First-principles data

r2SCAN+D3(BJ) run on LaAg3Sb2 (space group P-3m1) finished: ΔE_f = -0.5 eV/atom
DFT (PBEsol) run on Sc2RuSn (space group P4/mmm) finished: average v_F = 4.792 10⁵ m/s, elastic modulus C11 = 195.0 GPa, elastic modulus C12 = 44.89 GPa, elastic modulus C13 = 95.05 GPa, elastic modulus C33 = 69.02 GPa, elastic modulus C44 = 48.32 GPa
DFT (r2SCAN) run on Ti4As3 (space group I-43d), titanium-site vanadium, substituted fraction x = 1/16 finished: D(E) averaged from about 0.4 eV below to about 0.4 eV above E_F = 0.771 states/eV per atom
hybrid DFT (HSE06) run on Rb2CaZn2Se4(010) (space group C2/m), slab thickness = 8.2 Å finished: E_vac − E_CBM = 2.6 eV
DFT (r2SCAN) run on Ga5NPAs3 (space group Imm2) finished: ΔE_f = -0.3 eV/atom
PET-MAD-S 1.6 (machine-learned potential) run on MgAuZn2(100) (space group I4/mmm), slab thickness = 8.1 Å finished: surface formation energy = 1.1 J/m²
DFT (PBEsol) run on MnNi5, (10-10)-cut slab, ~7 Å slab cut parallel to {11-20} of the hexagonal parent structure, with Pd occupying the outermost Ni sites finished: magnetization M = 1.0 Bohr magnetons per atom
hybrid DFT (HSE06) run on La3AuO6 (space group P2/m) finished: median of the energy distribution of optical transitions = 9.299 eV